DFT results

## Zn2SiO4 in non-crystalline form, reaction Si-O + NH3 → Si-NH2 + H-O of one molecule with one Si-O bond, for one 1.63 Å Si–O bond chosen for a low-energy transition state, attacked Si bonded to 4 O, leaving O bonded to 1 Si and 2 Zn at 112° and 141° to that bond
r2SCAN on r2SCAN+rVV10 geometries results
remark: barely checked against measurements; a learned potential made the glass; other bonds change too; probably about 0.2 eV too low, to judge by coupled cluster on molecules; the search is unsure in glasses with a metal; the attacked bond doesn't fully break; includes a lasting rearrangement of the glass
E_TS (vs. free gas + empty glass): 0.88 eV

## amorphous In-Zn oxide (In:Zn = 1:5), O atom (bonded to 4 Zn; 3.47 Å from the defect) at interstitial H (charge -1; as H on metal; nearest metals Zn at 1.7 Å, Zn at 1.7 Å, Zn at 1.9 Å, Zn at 3.1 Å and Zn at 3.2 Å)
HSE06 on r2SCAN geometries results
remark: such values missed their lab check; a learned potential made the glass; usually not the lowest form at this charge
C_Q (e²qQ/h) of ¹⁷O: 2.20 MHz

## Ru (P6_3/mmc, no. 194), Mn_Ru-C_i pair, 96 atoms in the defect-free supercell
r²SCAN results
Mn–C distance in the lowest-energy configuration found: 1.97 angstrom

## diffusion of the pair of substitutional C and a vacancy on Si sites along the (101) twin boundary in MnP-type NiSi
RPBE results
remark: not checked against measurements
activation energy for migration along [010]: 0.81 eV
activation energy for migration along [-101]: 1.37 eV
migration barrier along the easiest direction, referenced to bulk: 0.05 eV
migration barrier in the easiest direction minus the bulk's, plus the segregation energy: -0.18 eV